PET-MAD-S 1.6 (machine-learned potential) run on NbSiC₂ [P3m1] finished: lowest zone-center optical phonon frequency (negative if imaginary) = 179.3 1/cm
DFT-PBE run on Zr3PtS8 [R-3m] finished: lowest zone-center optical phonon frequency (negative if imaginary) = -106.5 1/cm
DFT-PBEsol run on NbP [I4₁md], under biaxial strain of +0.75% in the (100) plane finished: lowest zone-center optical phonon frequency (negative if imaginary) = 181.7 1/cm
DFT-PBEsol run on Hg₂SeTe [P4̄m2] finished: lowest zone-center optical phonon frequency (negative if imaginary) = 19.33 1/cm
MACE-MPA-0 (machine-learned potential) run on RuSnLaKO₆ [F4̄3m] finished: lowest zone-center optical phonon frequency (negative if imaginary) = -226.8 1/cm
MACE-MPA-0 (machine-learned potential) run on VWNbSi₆ [Fmm2] finished: lowest zone-center optical phonon frequency (negative if imaginary) = 133.6 1/cm
PET-OMAD-S (machine-learned potential) run on PbZnSe₂ [R3̄m] finished: lowest zone-center optical phonon frequency (negative if imaginary) = 38.36 1/cm
PET-OMat-S (machine-learned potential) run on Mn₃Fe [Pm3̄m] finished: lowest zone-center optical phonon frequency (negative if imaginary) = 178.2 1/cm